| Compound | Method | Bulk modulus [GPa] |
|---|---|---|
| pyrochlore In$_{2}$Ir$_{2}$O$_{7}$ | DFT-PBEsol | 204 |